Simulation summary

transition-state theory on optB88-vdW//r2SCAN+rVV10 gives the reaction Hf(NMe2)4 → C8H23HfN4* + H* (by C-H scission; Hf(NMe2)4 = tetrakis(dimethylamido)hafnium) at a full inhibitor layer of hexanethiol (bound by HexSH → C6H13S* + ½ H2; 5.7 per nm²), less one molecule per cell, on bare Ru(0001) (1.57 nm² cell, gas at 10 Pa) (remark: not checked against measurements; from a constrained structure, not a true saddle; the final products' energy is unknown; with estimated vibrations) a lg(r_net / s⁻¹) per site, competing pathways excluded, T = 150 °C of -45.9, a lg(r_net / s⁻¹) per site, competing pathways excluded, T = 250 °C of -38.4 and a lg(r_net / s⁻¹) per site, competing pathways excluded, T = 350 °C of -33.3.
transition-state theory on optB88-vdW//r2SCAN+rVV10 gives the reaction [C4H7O]* + Hf(NEtMe)4 → NEtMe* + [C4H7O]Hf(NEtMe)3* (Hf(NEtMe)4 = tetrakis(ethylmethylamido)hafnium) at a full inhibitor layer of butanal (bound by butanal → C4H7O* + ½ H2; 4.0 per nm²) on bare W(110) (1.48 nm² cell, gas at 10 Pa) (remark: not checked against measurements; from a constrained structure, not a true saddle; the final products' energy is unknown; the top may be a constrained point on the way into the layer; with estimated vibrations) a lg(r_net / s⁻¹) per site, competing pathways excluded, T = 150 °C of -44.1, a lg(r_net / s⁻¹) per site, competing pathways excluded, T = 250 °C of -37.0 and a lg(r_net / s⁻¹) per site, competing pathways excluded, T = 350 °C of -32.2.
transition-state theory on HSE06-D3(BJ)//r2SCAN+rVV10 predicts that the reaction Ru(EtCp)* + H2 → RuH* + EtCpH on amorphous Ta2O5 (4.7 OH per nm²) with Ru(EtCp)2 chemisorbed at a surface O-H site as O-Ru(EtCp)* after loss of one ethylcyclopentadiene molecule (1.27 nm² surface unit cell, gas-phase pressure of 10 Pa) (remark: not checked against measurements; a lower path may exist; a structure isn't fully relaxed; one patch of a glass that a learned potential made; other bonds change too; the adsorbed molecule has a nearly broken bond; the product can fall back, so it assumes a further step that takes 1 s; the saddle covers only part of the step; the slab has a lower form; with estimated vibrations) has a lg(r_net / s⁻¹) per site, competing pathways excluded, T = 150 °C of -15.0, a lg(r_net / s⁻¹) per site, competing pathways excluded, T = 250 °C of -14.4, a lg(r_net / s⁻¹) per site, competing pathways excluded, T = 350 °C of -13.9 and a lg(r_net / s⁻¹) per site, competing pathways excluded, T = 450 °C of -13.7.
transition-state theory on r2SCAN+rVV10 predicts that the reaction O-H* + SiMe3(NMe2) → O-SiMe3* + HNMe2 (SiMe3(NMe2) = (dimethylamino)trimethylsilane) on hydroxylated SiO2(101) in the α-cristobalite phase with 4.9 single (Q³) silanol sites per nm² (1.63 nm² surface unit cell, gas-phase pressure of 10 Pa) (remark: this method missed its lab check on sticking probabilities) has a lg(r_net / s⁻¹) per site, competing pathways excluded, T = 150 °C of 1.0, a lg(r_net / s⁻¹) per site, competing pathways excluded, T = 250 °C of 0.3, a lg(r_net / s⁻¹) per site, competing pathways excluded, T = 350 °C of -0.2 and a lg(r_net / s⁻¹) per site, competing pathways excluded, T = 450 °C of -0.5.
transition-state theory on HSE06-D3(BJ)//r2SCAN+rVV10 predicts that the reaction N-H* + SiMe3Cl → N-SiMe3* + HCl (SiMe3Cl = chlorotrimethylsilane) on amorphous Si3N4 surface with 4.3 NH2 nm⁻² and 4.3 NH nm⁻² (1.16 nm² surface unit cell, gas-phase pressure of 10 Pa) (remark: r2SCAN+rVV10 missed its lab check on sticking probabilities; its edge-sharing tetrahedra may be unusually reactive; one patch of a glass that a learned potential made; the adsorbed by-product has given its proton to another atom; the slab has a lower form) has a lg(r_net / s⁻¹) per site, competing pathways excluded, T = 150 °C of -5.7, a lg(r_net / s⁻¹) per site, competing pathways excluded, T = 250 °C of -4.9, a lg(r_net / s⁻¹) per site, competing pathways excluded, T = 350 °C of -4.3 and a lg(r_net / s⁻¹) per site, competing pathways excluded, T = 450 °C of -3.9.
transition-state theory on optB88-vdW//r2SCAN+rVV10 predicts that the reaction MoOCl4 → MoOCl3* + Cl* at a full inhibitor layer of butanethiol (bound by BuSH → C4H9S* + ½ H2; 5.6 per nm²) on clean (100) surface of TiN (1.78 nm² surface unit cell, gas-phase pressure of 10 Pa) (remark: not checked against measurements; from a constrained structure, not a true saddle; its electronic state is in doubt; other bonds change too; the adsorbed precursor is ionized, so this holds only at about one per cell; the inhibitors move aside, over an unknown barrier; the product can fall back, so it assumes a further step that takes 1 s; the reference layer relaxed to a lower form; with estimated vibrations) has a lg(r_net / s⁻¹) per site, competing pathways excluded, T = 250 °C of -16.9, a lg(r_net / s⁻¹) per site, competing pathways excluded, T = 400 °C of -16.2 and a lg(r_net / s⁻¹) per site, competing pathways excluded, T = 550 °C of -15.9.
transition-state theory on optB88-vdW//r2SCAN+rVV10 gives the reaction O-H* + MoO2Cl2 → O-MoO2Cl* + HCl at a full inhibitor layer of (dimethylamino)trimethylsilane (bound by SiMe3(NMe2) + H* → SiC3H9* + C2H7N; 2.7 per nm²), less one molecule per cell, on amorphous Al2O3 with 7.2 OH per 100 Å² of surface (1.11 nm² surface unit cell, gas-phase pressure of 10 Pa) (remark: not checked against measurements; one patch of a glass that a learned potential made; the slab has a lower form; with estimated vibrations) a lg(r_net / s⁻¹) per site, competing pathways excluded, T = 250 °C of 4.2, a lg(r_net / s⁻¹) per site, competing pathways excluded, T = 400 °C of 4.2 and a lg(r_net / s⁻¹) per site, competing pathways excluded, T = 550 °C of 4.0.
transition-state theory on r2SCAN+rVV10 predicts that the reaction F* + RuO4 → RuO4F* (bound by one of its O in the place of that F) on amorphous HfO2 with 6.7 F per nm² (1.19 nm² cell, gas at 10 Pa) (remark: this method missed its lab check on sticking probabilities; one patch of a glass that a learned potential made; the product can fall back, so it assumes a further step that takes 1 s; the slab has a lower form) has a lg(r_net / s⁻¹) per site, competing pathways excluded, T = 150 °C of -17.4, a lg(r_net / s⁻¹) per site, competing pathways excluded, T = 250 °C of -16.4, a lg(r_net / s⁻¹) per site, competing pathways excluded, T = 350 °C of -15.8 and a lg(r_net / s⁻¹) per site, competing pathways excluded, T = 450 °C of -15.3.
transition-state theory on rev-vdW-DF2//r2SCAN+rVV10 gives the reaction Ru(tmm)(CO)3 → Ru(tmm)(CO)2* + CO* (Ru(tmm)(CO)3 = tricarbonyl(trimethylenemethane)ruthenium) at a full inhibitor layer of acetic acid (bound by AcOH → C2H3O* + O* + ½ H2; 3.9 per nm²), less one molecule per cell, on bare Mo(110) (1.54 nm² cell, gas at 10 Pa) (remark: not checked against measurements; from a constrained structure, not a true saddle; the inhibitors move aside, over an unknown barrier; the top may be a constrained point on the way into the layer; with estimated vibrations) a lg(r_net / s⁻¹) per site, competing pathways excluded, T = 150 °C of -12.4, a lg(r_net / s⁻¹) per site, competing pathways excluded, T = 250 °C of -10.6 and a lg(r_net / s⁻¹) per site, competing pathways excluded, T = 350 °C of -9.4.